DFT results

Within HSE, a (101)-oriented surface of tetragonal Ag$_2$CdI$_4$ (silver cadmium iodide) (I-42m) (17.0 Å film) is found to have an E$_{vac}$ − E$_{VBM}$ of 6.78 eV.